Within PET-OMat-S (machine-learned potential), the monoclinic ordered NiP₀.₅As₀.₅ (010) surface (C2/m, No. 12) (3.5 Å film) is found to have a surface energy of 0.57 J/m2.

Within DFT-PBE, the (110) surface of VPtNi (Imm2) (8.7 Å film) is found to have a surface energy of 2.05 J/m2.

Within DFT-PBEsol, the bcc indium (110) surface (10.8 Å film) (remark: doubtful: it includes the strain energy of another functional's geometry) is found to have a surface energy of 0.43 J/m2. In the lab, In (I4/mmm) shows a mean surface energy of 0.674 J/m² (high temperature, near melting point).

the orthorhombic TaReS₂Te₂ (110) surface (Imm2, No. 44) (15.3 Å film) was studied in DFT-PBE (remark: doubtful: it includes the strain energy of another functional's geometry), where its surface energy equals 0.43 J/m2.

The (110) surface of thorite (thorium silicate) (7.6 Å film) was studied in PET-OMat-S (machine-learned potential), where its surface energy equals 1.05 J/m2.

Within PET-OMat-S (machine-learned potential), the trigonal FeCoNi (112̄0) surface (P3m1, No. 156) (3.7 Å film) is found to have a surface energy of 2.36 J/m2.

the tetragonal Ba₂HfO₄ (001) surface (I4/mmm, No. 139) (13.6 Å film) was studied in SevenNet-l3i5+D3(BJ) (machine-learned potential), where its surface energy equals 0.70 J/m2.

Within SCAN, the (11-20) surface of Ca2SbBr (P-6m2) (5.3 Å film) (remark: doubtful: it includes the strain energy of another functional's geometry) is found to have a surface energy of 0.33 J/m2.